Calculated properties

La2MoO5 (space group P4/m) by r2SCAN+U → total magnetic moment per atom 0.0 μ_B/atom
Ti3ZnN (space group Cmcm), (010) surface by r²SCAN → surface energy γ 1.9 J m⁻²
cubic CoZrF₆ by r²SCAN → formation enthalpy -3.3 eV/atom
tetragonal SrAg₃Si (space group P4/nmm, no. 129) by r²SCAN → formation enthalpy -0.2 eV/atom